{"formula": "HfZrAsP", "sg": "P63mc", "xc": "r2SCAN", "DOS(EF) (with SOC) [per eV per atom]": 0.25}
{"formula": "intermetallic TiCoNiSn", "sg": "#216", "xc": "r2SCAN", "DOS(EF) (with SOC) [per eV per atom]": 0.50}